Calculated properties

Sn₂GeTe₃ (space group Cmc2₁, orthorhombic), temperature: 300 by derived from AMSET without the carriers' screening of phonons (r²SCAN's bands fitted to HSE06's, with spin-orbit coupling), and from the phonons' Boltzmann equation (r²SCAN+rVV10) -> dimensionless figure of merit at 600 K, optimized over hole concentration, with the phonon thermal conductivity scaled from 300 K 1.43
Bi₂Sn₂PbAu₃Pt₂Sc₅ (space group Imm2, orthorhombic) by hybrid DFT (HSE06) -> formation energy per atom -0.91 eV per atom
AgInSnSe4 (space group I-4) by r²SCAN+rVV10 -> rigidity modulus 14 GPa, Young's modulus of elasticity 38 GPa
AlBiTeO₆ (space group P312, trigonal) by DFT (r2SCAN) -> formation energy per atom -1.83 eV per atom
(111)-oriented Heusler MnRu₂Ge surface by DFT (r2SCAN) -> vacuum work function 4.66 eV
Tb2ScNi6Al9 (space group P6/mmm) by DFT (r2SCAN) -> ρ_calc 5.74 g cm⁻³, formation energy ΔEcp relative to the most competing phases 0 meV/atom, total density of states (TDOS) at EF 0.46 per eV per atom
Ge₂O₃ (space group R3̄c, rhombohedral) by hybrid DFT (HSE06) -> total (electronic + ionic) dielectric constant 7.5
L12 PdNi₃ (space group Pm3̄m, cubic) by DFT (r2SCAN) -> compression modulus 190 GPa